Crystal & Space group & System & Method & Result \\
\hline
Ca$_{2}$Al$_{6}$O$_{11}$ & P4$_{2}$/mnm & - & DD-r²SCANH & E$_{g}$^dir − E$_{g}$ (DD-r2SCANH) 0.00 eV \\
Ni3Pt13Cu2 & P-31m & (0001) surface & RPBE & oxygen adsorption energy calculated with the RPBE functional 1.93 eV; RPBE adsorption energy of OH 1.18 eV; energy of adsorption of O minus that of OH using the Hammer–Hansen–Nørskov revised PBE (RPBE) functional 0.75 eV \\
Cs$_{3}$KLi$_{2}$(PO$_{4}$)$_{2}$ & P2$_{1}$/m & - & r2SCAN & elastic shear modulus 14 GPa; Young's modulus E 38 GPa \\
Ca2SiS4 & Pnma & - & HSE06 & calculated minimum direct energy gap 4.26 eV; density 2.25 g/cm^3; E$_{hull}$ (compound itself excluded from the hull) -37 meV atom⁻¹ \\
(100)-oriented Ni$_{6}$PdSi surface & P4/mmm & - & r2SCAN & specific surface energy 2.22 J/m² \\
K$_{2}$La$_{5}$In$_{2}$Te$_{6}$ & P$\bar{3}$m1 & - & PBEsol & density 5.68 g/cm^3; E$_{hull}$ (compound itself excluded from the hull) -2 meV atom⁻¹; density of states at the Fermi energy 0.16 per eV per atom \\
Na$_{5}$In$_{2}$Ga$_{3}$O$_{10}$ & I$\bar{4}$ & - & HSE06 & calculated band gap including spin-orbit coupling 3.71 eV \\
Mg35Se & Cm & - & r2SCAN & volume per atom 22.5 A^3/atom \\
Y$_{2}$PdSn$_{6}$ & Cmmm & - & r2SCAN & elastic shear modulus 38 GPa; Young's modulus E 97 GPa \\
VCrB8 & Pmmm & (110) surface, no spin & r2SCAN & specific surface energy 2.89 J/m² \\
Ti2W3N5 & Amm2 & (106) surface & r2SCAN & specific surface energy 2.75 J/m² \\
tau-boride Ta$_{2}$Ni$_{21}$B$_{6}$ & - & - & r2SCAN & volume per atom 9.8 A^3/atom \\